Computed values

compound; space group; system; method; remark; local p-channel spin population (PAW-sphere projection) [electrons]
corundum (alumina); -; Cuᵢ–N(O) pair, charge -1, spin 1/2, about C1 symmetry, nucleus: O with 4 Al at 1.87 to 1.99 Å, 1.91 Å from the atom with the most spin; HSE06; this charge is never the stable one; 0.008
aluminum nitride; -; Si(Al)–Hf(Al) pair, charge +1, spin 1/2, about C1 symmetry, nucleus: N with 1 Si at 1.73 Å, 2 Al at 1.92 to 1.94 Å and 1 Hf at 2.13 Å, 2.13 Å from the atom with the most spin; HSE06; sensitive to the k-mesh; 0.007
alpha-quartz GeO2; P3121; Al on Ge's site next to Y on Ge's site, charge -1, spin 1/2, about C1 symmetry, nucleus: O with 1 Ge at 1.71 Å and 1 Al at 1.72 Å, 2.62 Å from the atom with the most spin; HSE06; -; 0.053
monoclinic hafnium oxide; P2₁/c; Zr(Hf)–N(O) pair, charge 0, spin 1/2, on the O site with 3 Hf at a mean 2.08 Å, about C1 symmetry, nucleus: O with 3 Hf at 2.14 to 2.26 Å and 1 Zr at 2.25 Å, 2.97 Å from the atom with the most spin; HSE06; this charge is never the stable one; 0.011